First-principles data

According to LAK on r2SCAN geometries, an O atom (bonded to 1 In, 1 Ga and 2 Zn; 3.23 Å from the defect) at interstitial H (charge +1; as a hydroxyl; nearest metals Ga at 2.4 Å, Ga at 2.6 Å, In at 2.7 Å, In at 2.8 Å and In at 2.8 Å) in InGaZnO4 (amorphous) (remark: such values missed their lab check; a learned potential made the glass) has a quadrupole coupling C_Q of ¹⁷O of 3.85 MHz. According to HSE06-D3(BJ)//r2SCAN+rVV10, the reaction Hf(CO)* + 4 F* → Hf vacancy + HfF4(CO)(g) at a top Hf atom (originally bonded to 5 F and 1 O) on amorphous HfO2 surface with an F coverage of 6.7 nm⁻² (1.19 nm² supercell) (remark: not checked against measurements; a state may be metastable; one patch of a glass that a learned potential made; the surface is metastable, as it has a lower form) has a desorption energy of the etch product of 4.01 eV. At the r2SCAN+rVV10 level, (diisopropylamino)silane adsorbed on a full inhibitor layer of butanethiol (bound by BuSH → C4H9S* + ½ H2; 5.7 per nm²) on Ru(0001) (clean surface) (surface cell area 1.57 nm²) (remark: not checked against measurements) shows a molecular adsorption energy (negative if bound) of -0.41 eV. At the DD-PBE0 on HSE06 geometries level, F on O's site next to P on Si's site in alpha-quartz SiO2 (space group P3221) (charge +1, spin 1/2, about C1 symmetry, nucleus: O with 2 Si at 1.62 Å, 2.77 Å from the atom with the most spin) (remark: this charge is never the stable one) shows an isotropic ¹⁷O hyperfine coupling a of -61.7 MHz, an axial ¹⁷O hyperfine coupling b (A∥ = a + 2b) of -10.1 MHz, a quadrupole coupling eQVzz/h of ¹⁷O of -5.31 MHz and a net spin on the atom (in its Voronoi cell) of 0.077 electrons. At the HSE06 level, a vacancy–Li defect pair (Va_Si–Li_i) in diamond cubic silicon (total magnetization (μB): 2 for q = -1, 1 for q = -2) (remark: the spin is unsure) shows a mass-weighted displacement ΔQ between the charge states (-1/-2) of 1.74 amu^½ Å and a largest displacement of an atom between the charge states (-1/-2) of 0.22 Å. According to HSE06, Al on Si's site next to interstitial O in 4H-SiC (space group P63mc) (4H polytype, charge 0, spin 1/2, on the quasi-cubic site of Si, about Cs symmetry, nucleus: C with 4 Si at 1.86 to 1.90 Å, 2.84 Å from the atom with the most spin, mean of 2 alike) has an isotropic ¹³C hyperfine coupling a of 18.5 MHz, an axial ¹³C hyperfine coupling b (A∥ = a + 2b) of 3.94 MHz, a net spin on the atom (in its Voronoi cell) of 0.036 electrons, a net s spin on the atom (in its PAW sphere) of 0.003 electrons and a net p spin on the atom (in its PAW sphere) of 0.019 electrons. According to r2SCAN + Boltzmann transport with a constant mean free path, SrCdGe (space group Pnma) (r2SCAN structure, axes b < a < c) (remark: not checked against measurements; its Fermi surface is small, so slight doping could change this greatly) has a transverse orbital magnetoresistance Δρ/ρ (averaged over three axes, with field times mean free path at 100 T nm) of 6.8 %, a transverse orbital magnetoresistance Δρ/ρ (averaged over three axes, with field times mean free path at 1000 T nm) of 180 %, a longitudinal orbital magnetoresistance Δρ/ρ (averaged over three axes, with field times mean free path at 100 T nm) of 2.4 % and a longitudinal orbital magnetoresistance Δρ/ρ (averaged over three axes, with field times mean free path at 1000 T nm) of 20 %.